DFT results

[SevenNet-0 (machine-learned potential)] CaNiSi2 (No. 194) (remark: without LO-TO splitting): highest optical phonon frequency at Γ = 319 1/cm
[PBEsol+DMFT] TiVAs (No. 129): largest long-lived d-shell local moment in the paramagnetic state = 0.141 μB, largest instantaneous d-shell magnetic moment = 1.819 μB, m*/m_band = 1.225
[EAM (force field)] ZrAgAl (No. 194) (remark: doubtful: it relaxed to a cell whose proportions differ from the given one's by over 8%): lowest ω_opt(Γ) (< 0 if imaginary) = 25.81 1/cm
[PBEsol+DMFT] YFe6Si6 (No. 191), Ga-on-Si substitution (site 2 of 3), 1 in 18: largest long-lived d-shell local moment in the paramagnetic state = 1.009 μB, largest instantaneous d-shell magnetic moment = 1.942 μB
[optB88-vdW] TiTa3Nb2C3 (No. 156): electronic DOS in a window of about ±0.4 eV centered on the Fermi energy = 0.526 states/eV per atom
[HSE06] Ta2AuAl (P4mm), (110) surface, 4.0 Å film: theoretical VBM–CBM gap = 0.00 eV
[PBEsol] BaSnNb2O8 (C2/m), (100) surface, 4.5 Å film: theoretical VBM–CBM gap = 1.75 eV
[r²SCAN+SOC] Y2Sc2CSb2 (No. 139), Bi-on-Sb substitution, 1 in 10: electronic DOS in a window of about ±0.4 eV centered on the Fermi energy = 0.704 states/eV per atom